Simulation summary

Cu2AuGaSe2S2 [Fmm2], 1 + 1 superlattice by DFT-r2SCAN → average distance from S to its 4 nearest neighbors 2.314 angstrom
Li2Au2SeS [Amm2], 1 + 1 superlattice by DFT-HSE06 → average distance from S to its 4 nearest neighbors 2.384 angstrom
Ag₄Pb₂Se₃S₃ [#8], SL with (m, n) = (2, 2) by DFT-PBEsol → average distance from S to its 4 nearest neighbors 2.526 angstrom, average distance from Se to its 4 nearest neighbors 2.626 angstrom
Nb₂Te₂S [#12] by DFT-r2SCAN → average distance from S to its 4 nearest neighbors 2.556 angstrom